Formula  Case  Method  Remark  Initial-state O 1s binding-energy shift (relative to its element's mean in the defect-free film) [eV]  Initial-state O 1s binding-energy shift (relative to the same atom without the defect) [eV]
a-InGaZnO4 (cooling rate 270 K/ps)  O atom (of a hydroxyl; neighbours Ga at 1.88 Å (which has 4 O), In at 2.24 Å (6 O), Zn at 2.25 Å (5 O); H at 1.001 Å; 1.0 Å from the defect) at interstitial H (charge +1; as a hydroxyl; nearest metals Ga at 2.3 Å, Ga at 2.7 Å, Zn at 2.7 Å, In at 2.8 Å and Zn at 3.0 Å)  r2SCAN meta-GGA  not checked against measurements; a learned potential made the glass; without the cell's charged background, about 0.2 eV higher per unit of positive charge; with the core hole its sign may differ  1.45  1.72